Calculated properties

* tetragonal Ti3W2Al11 [P4mm, no. 99]: EAM (force field) elastic constant C44 31.69 GPa, ν (Hill average) 0.350